First-principles data

Ni at the Σ19 (116)[1-10] symmetric tilt grain boundary in bcc Mo, one solute atom per 0.61 nm² / DFT (r2SCAN) (remark: not checked against measurements) / E_seg^FS (substitutional site in bulk Mo → as-cleaved surface site, negative = bound): -1.68 eV
Ti segregant at the N-terminated Mo(110)/TiN(111) coincidence interface, one solute atom per 0.98 nm², matched at 14:13 surface cells, rotated by 0.8°, TiN strained by 0.2% and -2.7% / DFT (r2SCAN) (remark: not checked against measurements; an idealized interface, with no sites tried inside the TiN; the fracture surfaces are metastable) / fracture-surface segregation energy of a solute from a substitutional site in bulk Mo to the TiN fracture surface, negative if bound: -3.38 eV
copper at the coincidence-lattice interface of molybdenum (110) with the tantalum-terminated (0001) face of WC-type TaN, one solute atom per 1.05 nm², matched at 15:14 surface cells, rotated by 0.4°, TaN strained by 1.4% and -0.7% / DFT (r2SCAN) (remark: not checked against measurements; an idealized interface, with no sites tried inside the TaN; the host has moments that may be an artifact) / free-surface segregation energy of a substitutional solute in molybdenum, segregated to the Mo fracture surface (negative if bound): -0.89 eV
S at the Mo(110)/Si-terminated 3C-SiC(111) coincidence interface, one solute atom per 0.84 nm², matched at 6:5 surface cells, rotated by 19.5°, SiC strained by 2.3% and 0.2% / DFT (r2SCAN) (remark: not checked against measurements; an idealized interface, with no sites tried inside the SiC; includes a transfer of charge that parted faces wouldn't have) / fracture-surface segregation energy of a solute from a substitutional site in bulk Mo to the SiC fracture surface, negative if bound: -3.69 eV